crystal & symmetry & system & theory & remark & result \\
\hline
ordered YGa₀.₂Al₀.₈ & P4/mmm & - & OFR2 & - & calculated band gap Eg 0.00 eV \\
sulfur(VI) oxide & P2₁/c & Sn atom occupying a S lattice site (Sn_S), 1/8 substitution & LAK & - & calculated E_gap (HOMO-LUMO) 2.121 eV \\
Co₃Pt₂Ni₄ & - & (100) thin film, with a thickness of about 11 Å, orientation given in the ordered crystal's own axes & DFT (PBEsol) & - & calculated band gap Eg 0.00 eV \\
FeNb₂S₆ & Cm & - & BEEF-vdW & - & formation energy per atom -0.90 eV per atom \\
CsHO & Pnma & - & HISS & - & calculated Eg (direct) 6.128 eV \\
CaCo4As2 & P42/mnm & (100) surface, 14.4 Å film & r2SCAN meta-GGA & - & electronic density of states near the Fermi level (within about 0.2 eV) 0.478 states/eV per atom; electron spin polarization in an energy window around EF -44.48 %; highest spin magnetic moment among all atomic sites 1.983 μB \\
CuBiSe₂ & Pnma & Te atom occupying a Se lattice site (Te_Se) (4-fold site), 1/16 substitution & HSE06 hybrid DFT & - & calculated maximum bandgap in the neighbourhood of the Fermi energy 1.001 eV; calculated E_gap (HOMO-LUMO) 1.001 eV \\
Cs₂PdTe₂(100) surface & Immm & film thickness 6.1 Å & HSE06 hybrid DFT & doubtful: it includes the strain energy of another functional's geometry & surface energy σ 0.42 J/m^2 \\